compound; space group; theory; luminous transmittance of a 10 nm thick film [%]; width of the hyperbolic frequency range [eV]; mean imaginary dielectric constant ε₂ due to interband transitions at wavelengths of 800 to 2500 nm
tetragonal BaSrCa2Au; #123; DFT-r2SCAN; 56; 0.00; 29